## MoSi₂ (Pnma)
LDA results
theoretical band gap: 0.00 eV